Ir(111) with adsorbed CH₃C(O)NC was studied in rev-vdW-DF2, where its net Bader charge of the adsorbate equals -0.57 e, its adsorption-induced work function shift Δφ for a surface area of 1.03 nm² per adsorbate equals -0.58 eV and its upper end of the adsorbate's harmonic vibrational spectrum equals 3073 1/cm. A defect pair of interstitial N and interstitial N in w-AlN (charge -2, atom: Al with 5 N at 1.77 to 2.15 Å, 1.8 Å from the defect) was studied in HSE06 ΔSCF on r²SCAN geometries (remark: such values missed their lab check, which had only other elements), where its Al 2p XPS chemical shift relative to the defect-free host equals -1.76 eV. Within B2GP-PLYP-D3(BJ)//ωB97X-D3(BJ), the gas-phase ion-pair formation e⁻ + BH(NEt2) → B(NEt2)⁺ + H⁻ + e⁻ (remark: not checked against measurements) is found to have an Eth (thermochemical, 0 K) of 10.36 eV. Within rev-vdW-DF2//r²SCAN+rVV10, the removal of one surface atom as SiF4(g) on 2×1-reconstructed Si₀.₅Ge₀.₅(100) surface, one H per dimer atom, after 6.5 H per square nanometre are replaced by F (1.23 nm² cell) (remark: not checked against measurements; a rebuilt layer, which a real surface needn't reach; an upper bound; one random arrangement of the alloy) is found to have an energy required for removal at the least strongly held site found, any ligands being taken from the surface of 1.32 eV. Within PBEsol on r²SCAN+rVV10 geometries, a free-standing (001) film of 4 cation layers cut from tetragonal (P42/nmc) Hf0.5Zr0.5O2 (indexed on a 3.6 × 3.6 × 5.2 Å cell, Hf and Zr in alternate planes, with 2 H2O taken up on each face per 26 Å² cell) (remark: the same calculation in r2SCAN+rVV10 missed its lab check; it may have no barrier to the lower form; only metastable) is found to have a surface energy γ (mean of both faces, relative to the crystal and free H2O at 0 K) of -0.13 J/m² and a reaction energy per H₂O taken up by the bare film (negative if exothermic) of -1.208 eV. Within harmonic transition-state theory on optB88-vdW//rev-vdW-DF2, AlH(CH₃)Cl(a) → AlH(CH₃)(a) + Cl(a) on the Al-terminated (110) face of Al₃Ta (remark: the same calculation in rev-vdW-DF2 missed its lab check on barriers) is found to have a log10 of the rate constant of the forward reaction in s⁻¹ at 200 °C of 8.5, a log10 of the rate constant of the forward reaction in s⁻¹ at 300 °C of 9.3, a log10 of the rate constant of the forward reaction in s⁻¹ at 400 °C of 9.8, a log10 of the reverse reaction rate per site in s⁻¹ at unit coverages and 300 °C of 12.9 and a common logarithm of the reaction probability per molecule striking the surface from the gas at 300 °C of 0.0. interstitial H in amorphous InGaZnO4 (cooled at 3 K/ps) (168-atom sample no. 8) was studied in HSE06 + transition-state theory with r²SCAN prefactors (remark: a learned potential made the glass; the activation energy is too high, to judge by measurements), where its log₁₀(D / cm² s⁻¹) in charge state +1 at 100 °C equals -19.1, its log₁₀(D / cm² s⁻¹) in charge state +1 at 200 °C equals -15.4, its log₁₀(D / cm² s⁻¹) in charge state +1 at 300 °C equals -13.0 and its log₁₀(D / cm² s⁻¹) in charge state +1 at 400 °C equals -11.3. gaseous [Ge(OtBu)2]2 was studied in PBE0-D3(BJ), where its dipole moment of the molecule, μ equals 0.01 D, its E_HOMO equals -5.86 eV, its calculated E_gap (HOMO-LUMO) equals 5.39 eV, its ZPE correction to the electronic energy equals 1324.1 kJ mol⁻¹, its S°_298 equals 783 J/(mol K) and its ω of the strongest IR band (harmonic) equals 1224 1/cm. Within r²SCAN, H_i defect in amorphous In-Ga-Zn oxide, cation ratio In:Ga:Zn = 1:2:1 (charge -1, as a hydroxyl whose O is bonded to Zn at 1.99 Å, Zn at 2.02 Å, Zn at 2.14 Å, with the next O 2.55 Å from H) (remark: a learned potential made the glass; this method's wavenumbers just missed their lab check) is found to have an O-H stretching vibration wavenumber without anharmonic correction of 3744 1/cm, a d(O–H) of 0.966 Å and a QTAIM charge of H of 0.58 e. Within BEEF-vdW on rescaled rev-vdW-DF2 geometries, P_Ti defect at a depth of 1.0 Å in Si-terminated C49-TiSi₂(021) (axes a < c < b, P relaxes off the site) (remark: the same calculation in rev-vdW-DF2 missed its lab check on pure metals; the real surface would probably be partly covered by its own adatoms; metastable, as the impurity lies lower away from the site; reference state: metastable, as a structure with a displaced host atom lies over 1 eV lower) is found to have a segregation energy ΔE_seg referenced to a like site 4.5 Å beneath the surface (negative values favour this site) of -1.88 eV. TaCl5 adsorbed on Si(111), with one CH3 on each top Si atom (coverage 0.87 per nm², intact) was studied in rev-vdW-DF2//r²SCAN+rVV10 (remark: not checked against measurements; the gap nearly closes, so it's sensitive to the cell and method), where its adsorption energy E_ads (negative = exothermic) equals -0.35 eV. An O atom (bonded to 3 Al at 1.76 to 1.90 Å; 4.1 Å from the defect's centre; 2.8 Å into the amorphous Al2O3 from the interface) at an O vacancy (charge 0; 5.8 Å into the amorphous Al2O3 from the interface) in a stack of Al₂O₃ on In₀.₅Ga₀.₅As(001) with cation termination was studied in r²SCAN ΔSCF on HSE06 geometries (remark: atoms' shifts narrowly missed their lab check; one small model of the interface; the alloy is an ordered stand-in), where its O 1s chemical shift from the average binding energy in the bulk-like region of the amorphous Al₂O₃ in the absence of the defect equals -0.62 eV.